Task: estimate the r2SCAN+rVV10 result for Mg5HgBr12 in C2/m.
Answer: calculated band gap 3.1 eV

Task: estimate the HSE result for Sr2(HF)2(HF2)2(PF6)F in P4122.
Answer: calculated band gap 10.0 eV

Q: What does HSE give for NiMnF6 in R-3?
A: The calculated band gap is 3.7 eV.

Q: What does HSE give for C8H12O4 in P-1?
A: The calculated band gap is 5.0 eV.

Q: What does HSE give for BaCePb in P4/nmm?
A: The calculated band gap is 0.0 eV.

Q: What does HSE give for ordered Sn0.5Ge0.5I2 in P2/m?
A: The calculated band gap is 2.3 eV.

Task: estimate the HSE result for GeTa3S6 in P6_3/mcm.
Answer: calculated band gap 0.0 eV

Q: What does r²SCAN give for Pd6PtZn in P4/mmm?
A: The calculated band gap is 0.0 eV.